Computed values

crystal & case & theory & remark & equilibrium charge state over the entire bandgap of amorphous InGaZnO$_4$ [e] \\
\hline
an O vacancy with added Cl near the interface of amorphous SiO2 on amorphous InGaZnO4 (model 2) & 0.5 Å into the amorphous InGaZnO4 from interface 1 & r²SCAN & one site in one model; shallow levels aren't counted; includes a wider rearrangement of the stack & 1 \\